Calculated properties

[MS2] InAl3, (0001) film, about 8 Å thick, with Cd for the outermost In (remark: doubtful): vacuum work function = 3.92 eV
[PBE] Bi3SbTe6, neutral bismuth-site vacancy (site 1 of 3) in a sheet, cell size N_atoms = 20: vacuum work function = 4.56 eV
[PBE] W, (001) film, about 14 Å thick: vacuum work function = 3.56 eV
[PBE+D3] SnSb (Pmna), (100) surface, 12.0 Å film: vacuum work function = 4.08 eV
[WC] BiAlW(100) (I4mm), d_slab = 3.5 Å (remark: doubtful: the cells may differ in a second way, such as a distortion that only some of them made, so their differences needn't come from the stated change): vacuum work function = 4.19 eV
[PBEsol] RuP, film with its surfaces parallel to the (100) planes, ca. 8 Å thick, outermost phosphorus exchanged for antimony: vacuum work function = 4.42 eV
[r2SCAN] Ga2Li3(0001) (R-3m), d_slab = 4.6 Å: vacuum work function = 2.77 eV
[PBEsol] Si2CGe(11-20) (R3m), d_slab = 8.4 Å: vacuum work function = 4.44 eV
[PBE] RuPt4 (Immm), (001) surface, 13.8 Å film: vacuum work function = 4.96 eV
[PBEsol] fcc Pd(001), d_slab = 13.6 Å: vacuum work function = 5.24 eV [measured: Pd (Fm-3m): work function 4.99 eV (Richardson value, thermionic emission)]
[r2SCAN] AlB2-type VB2 (P6/mmm), (11-20) surface, 7.5 Å film: vacuum work function = 5.24 eV [measured: VB2 (P6/mmm): work function 3.95 eV (thermionic emission)]
[PBEsol] TiSTe (P3m1), sheet, 3 layers: vacuum work function = 5.20 eV
[r2SCAN] AuPd(110) (P4/nmm), d_slab = 4.0 Å: vacuum work function = 5.39 eV
[HSE06] TaNbS2Te2, sheet (remark: doubtful): vacuum work function = 5.31 eV
[PBEsol] WC-type TaC (P-6m2), (11-20) surface, 10.6 Å film: vacuum work function = 4.12 eV [measured: TaC (Fm-3m): work function 3.8 eV]
[PBE] NbPSe (Immm), (001) surface, 18.6 Å film: vacuum work function = 5.08 eV
[r2SCAN] Cu2Co3(001) (Immm), d_slab = 19.0 Å: vacuum work function = 4.50 eV
[PBE] ordered NbW0.5Mo0.5(010) (Cmmm), d_slab = 9.1 Å: vacuum work function = 4.53 eV
[PBE] TaWN2 (P3m1), (11-20) surface, 6.1 Å film: vacuum work function = 3.86 eV
[LDA] ordered NiGe0.5Si0.5, film with its surfaces parallel to the (010) planes, ~12 Å thick, indexed on the ordered crystal's axes: vacuum work function = 4.68 eV
[revPBE] Al, (0001) film, about 12 Å thick, with Co for the outermost Al (remark: doubtful): vacuum work function = 4.09 eV
[PBEsol] NiPdSi2(100) (Pmn21), d_slab = 6.8 Å: vacuum work function = 4.73 eV
[PBEsol] ordered TiSi0.5Ge0.5(100) (C2/m), d_slab = 6.5 Å: vacuum work function = 3.70 eV
[LDA] ordered Hf0.75Zr0.25N(100) (Imm2), d_slab = 4.7 Å: vacuum work function = 4.00 eV